HISS run on an O vacancy with added H near the interface of amorphous HfO2 on amorphous In2O3, 2.0 Å into the amorphous HfO2 from interface 1 (remark: one site in one model; shallow levels aren't counted; the passivant doesn't stay bonded at the defect) finished: stable charge state across the a-In₂O₃ band gap = 3 e
r2SCAN on r2SCAN+rVV10 geometries run on pristine W(110), surface W atom (bonded to 10 W, and to Mo and Cl of the adsorbate; level with the adsorbate-free surface's top heavy atom; one of 2 alike) beside the adsorbed product of the step MoCl5 → MoCl4* + Cl*, adsorption density 0.88 nm⁻² (remark: the product may have lower forms) finished: ground-state partial charge on W from Bader analysis = 0.20 e, Bader charge of W with the core hole (hole charge included) = -0.39 e
r2SCAN on r2SCAN+rVV10 geometries run on Yb dopant on the Hf site at the 180° (010) domain wall in orthorhombic Pca2_1 Hf₀.₅Zr₀.₅O₂, X_2^- mode changes sign across the DW, polar layers unshifted (locally Pbca), [001] layered cation ordering, q = -1, site (0, 0, 0) in the nonpolar reference cell, 1 defect/53 Å² of DW, DW motion by O shifts across the cation plane (remark: not checked against measurements; uncorrected for its images' field, which can attract the wall) finished: easier-direction activation barrier for a domain-wall step across the defect = 0.880 eV, domain-wall step barrier through the defect, harder direction = 0.904 eV, overall energy barrier for the domain wall to pass the defect, easier direction = 0.880 eV, largest overall uphill energy for the domain wall to get past the defect, harder of the two directions = 0.904 eV
r2SCAN ΔSCF on r2SCAN+rVV10 geometries run on dried amorphous SiO2, with strained, exposed Si and 1.4 free OH per nm², O atom (in C5H7O2; bonded to C, and to Si of the surface; O-C 1.30 Å, O-surface Si 1.74 Å) of reacted acetylacetone (enol) (split into C5H7O2 (on Si) and H (on O)), coverage 0.69 per nm² (remark: not checked against measurements; one small patch, and a learned potential made the glass; the surface is metastable, as it has a lower form; other products may be lower) finished: ΔE_B(O 1s) vs. C-bound O in Hacac(g) = 1.96 eV, initial-state part of the O 1s shift (relative to O bonded to C in gaseous Hacac) = 2.57 eV, final-state (screening) part of the O 1s shift (relative to O bonded to C in gaseous Hacac) = -0.61 eV